First-principles data

When delafossite copper aluminum oxide [R-3m] is calculated with BEEF-vdW, the formation energy is -2.13 eV per atom.
We ran AM05 on Zr5TaIr2 [P-4m2] (remark: doubtful: it includes the strain energy of another functional's geometry) and found that its formation energy is -0.42 eV per atom.
When LuTaN2O [Fmm2] is calculated with GGA-PBEsol, the formation energy is -1.90 eV per atom.
We ran PET-MAD-S 1.6+D3(BJ) (machine-learned potential) on Mg2AsH [R-3m] and found that its formation energy is -0.50 eV per atom.
When YAlN2 [P3m1] is calculated with PET-OMat-S (machine-learned potential), the formation energy is -1.27 eV per atom.
When ordered AlP0.2As0.2Sb0.6 [R3m] is calculated with r²SCAN, the formation energy is -0.37 eV per atom.
We ran rev-vdW-DF2 on SiAsH [P3m1] and found that its formation energy is 0.01 eV per atom.
We ran GGA-PBEsol on SrGaP [P4/nmm] and found that its formation energy is -0.68 eV per atom.
When CaMgZn2Cd [I-4m2] is calculated with GGA-PBEsol, the formation energy is -0.20 eV per atom.
We ran PET-MAD-S 1.6 (machine-learned potential) on Cs2NaRhCl6 [Fm-3m] and found that its formation energy is -1.74 eV per atom.
We ran GGA-PBEsol on Mo4Ag [I4/m] and found that its formation energy is 0.35 eV per atom.
When KGaSe3 [Cmc2_1] is calculated with r²SCAN, the formation energy is -0.66 eV per atom.
When CaY2O4 [Fd-3m] is calculated with MACE-MPA-0 (machine-learned potential), the formation energy is -3.50 eV per atom.
We ran vdW-DF-cx on KRhS2 [P-3m1] and found that its formation energy is -1.00 eV per atom.
When Mg2ZrRh4Ge [P4/mmm] is calculated with r²SCAN, the formation energy is -0.76 eV per atom.
We ran rVV10 on Zn3Sb6Se2S [Cm] (remark: doubtful: it relaxed to a cell whose proportions differ from the given one's by over 8%) and found that its formation energy is -0.25 eV per atom.
We ran SOGGA on defect chalcopyrite zinc gallium telluride (remark: doubtful: it includes the strain energy of another functional's geometry) and found that its formation energy is -0.28 eV per atom.
We ran LDA on ordered Sc0.125Ga0.375Al0.5N [P3m1] and found that its formation energy is -1.32 eV per atom.
We ran LDA on Ca3NF3 [P2_1/m] (remark: doubtful: it includes the strain energy of another functional's geometry) and found that its formation energy is -3.11 eV per atom.
We ran r²SCAN on sodium bifluoride (NaHF2) [Pnnm] and found that its formation energy is -2.39 eV per atom. As measured, NaHF2 (R-3m) has a formation enthalpy of -216.6 kcal/mol (298 K).
We ran GGA-PBEsol on CsLiSnBr5Cl [P1] and found that its formation energy is -1.31 eV per atom.
We ran r²SCAN on LuInO2F2 [Pc] and found that its formation energy is -3.19 eV per atom.
When Mg6Rh2Pd [P-3m1] is calculated with HSE (remark: doubtful: it includes the strain energy of another functional's geometry), the formation energy is -0.54 eV per atom.
When RuAuZnSn [F-43m] is calculated with GGA-PBEsol, the formation energy is 0.08 eV per atom.
We ran r2SCAN+rVV10 on In4Al4NAs7 [R3m] (remark: doubtful: it includes the strain energy of another functional's geometry) and found that its formation energy is -0.41 eV per atom.
When Na2CdSiSe4 [I-4] is calculated with r²SCAN, the formation energy is -0.93 eV per atom.
When BeCu2SnTe4 [I-4] is calculated with GGA-PBEsol, the formation energy is -0.15 eV per atom.
When ordered MnS0.75Se0.25 [Cm] is calculated with PET-OMat-S (machine-learned potential) (remark: not the ground state), the formation energy is -0.48 eV per atom.
We ran LDA on Li4Sr3SnSiN6 [Cm] (remark: doubtful: it includes the strain energy of another functional's geometry) and found that its formation energy is -0.90 eV per atom.
When ZnScAlSe3Te [P1] is calculated with SCAN (remark: doubtful: it includes the strain energy of another functional's geometry), the formation energy is -1.02 eV per atom.
When La3P2S [P-3m1] is calculated with HSE, the formation energy is -2.04 eV per atom.
When Ca3Mn2O5 [Immm] is calculated with r²SCAN, the formation energy is -2.66 eV per atom.